When Ra₂HfO₄ [I4/mmm] (start: r²SCAN) is calculated with GW (G0W0@r2SCAN), the theoretical band gap is 5.04 eV. When NaAcTcO₄ [Aem2] is calculated with r²SCAN, the theoretical band gap is 1.64 eV. When LiBe4B3N6 [P-3m1] is calculated with HSE06, the theoretical band gap is 2.81 eV. When Th₂IrI₂ [R-3m] is calculated with r2SCAN+rVV10, the theoretical band gap is 0.00 eV. When FeI₂ [C2/m] is calculated with r2SCAN+U, the theoretical band gap is 2.25 eV. When GaTeBr [Pnnm] is calculated with HSE06, the theoretical band gap is 2.93 eV. When AgAuBr₄ [I4/mcm] is calculated with HSE06, the theoretical band gap is 1.29 eV. When Ni₂ZrS₄ [I4₁/a] is calculated with HSE06, the theoretical band gap is 1.29 eV. We ran r²SCAN on LaOsAl2 [Cmcm] and found that its theoretical band gap is 0.00 eV. When KAg₃S₂ [P-3m1] is calculated with HSE06, the theoretical band gap is 2.44 eV. We ran HSEsol on CsSb [P3121] and found that its theoretical band gap is 1.47 eV. Measurements on CsSb (P212121) find a band gap of 0.8 eV. We ran HSE06 on Cs₂BaSnTe₄ [I-42m] and found that its theoretical band gap is 1.93 eV.